First-principles data

Compound, Space group, System, Functional, Remark, Result
TaMo3S5Te3, Pm, -3.6% (001) biaxial strain, PBE+D3(BJ), -, N(E) within ~0.4 eV of EF 0.286 states/eV per atom; E(ε) − E(0) 37.53 meV/atom; average in-plane stress (tensile positive) -8.881 GPa
Ga4Se3S, -, 2D sheet, GGA-PBEsol, doubtful, harmonic average of the effective mass of holes over crystal directions 3.091 m_e
TiSnS4, P3m1, -, PBE+D3(BJ), -, volume per atom 21 Å^3/atom
BaCu3Ru4O12, Im-3, -, LAK, -, N(E) within ~0.4 eV of EF 0.474 states/eV per atom; spin polarization near the Fermi level -11.56 %; highest spin magnetic moment among all atomic sites 1.319 μB
InGaSSe, -, "sheet, -1% biaxial strain in its plane", LDA, doubtful, E_vac − E_CBM 4.3 eV
SbAgSn2Al2, P-6m2, at 6 GPa, PBE+D3, -, calculated bandgap energy 0.0 eV
Pt3Hg3Ga2, Pmm2, -, GGA-PBEsol, -, "mass per unit volume 15.19 g/cm^3; average nearest-neighbor distance 2.653 angstrom; a-axis lattice constant 3.973 angstrom; length of lattice vector b 6.622 angstrom; c 5.513 angstrom; ⟨dNN⟩ (Hg site, 12-fold coordination) 3.034 angstrom"
Cd4SSe2Te, P3m1, "P3m1 configuration, 30% heteroatomic pairs", GGA-PBEsol, -, mass per unit volume 5.535 g/cm^3; average nearest-neighbor distance 2.619 angstrom; a-axis lattice constant 4.330 angstrom; c 28.34 angstrom
Ti5Nb, Pmmm, +2.4% (010) biaxial strain, optB88-vdW, doubtful, E(ε) − E(0) 2.195 meV/atom
Pb2TeS, P-4m2, -, GGA-PBE, -, "mass per unit volume 5.634 g/cm^3; average nearest-neighbor distance 2.954 angstrom; a-axis lattice constant 4.946 angstrom; c 6.917 angstrom; ⟨dNN⟩ (Pb site, 4-fold coordination) 3.024 angstrom"
HfMoSe4, P-3m1, -, PBE+D3(BJ), -, a-axis lattice constant 3.456 angstrom; c 25.33 angstrom; mass per unit volume 7.480 g/cm^3; average nearest-neighbor distance 2.604 angstrom; minimum distance from Mo to its nearest neighbors 2.564 angstrom; maximum distance from Mo to its first-shell neighbors 2.568 angstrom
Ta5VC6, P-3m1, -, GGA-PBE, -, N(E) within ~0.4 eV of EF 0.367 states/eV per atom